Within GGA-PBE, neutral antisite Si on the C sublattice in monoclinic Si₂CO₆ in C2, no. 5 (36-site supercell) is found to have an average outward breathing displacement of the defect's nearest neighbours of 0.214 angstrom and a largest displacement of a host atom of 0.223 angstrom.

Within GGA-PBE, a neutral Sr monovacancy in orthorhombic SrRuO₃ in Cmcm, no. 63 (30-site supercell) is found to have an average outward breathing displacement of the defect's nearest neighbours of 0.083 angstrom and a largest displacement of a host atom of 0.207 angstrom.

A neutral C monovacancy (next to 3 Hf and 3 Ta) in monoclinic Hf₂Ta₃C₅ in C2/m, no. 12 (30-site supercell) was studied in GGA-PBEsol, where its average outward breathing displacement of the defect's nearest neighbours equals 0.078 angstrom and its largest displacement of a host atom equals 0.101 angstrom.

Within GGA-PBE, a neutral Co vacancy in Co in I4/mmm (under +2.4% of biaxial strain in the (001) plane, 27-atom cell) is found to have an average outward breathing displacement of the defect's nearest neighbours of 0.001 angstrom and a largest displacement of a host atom of 0.045 angstrom.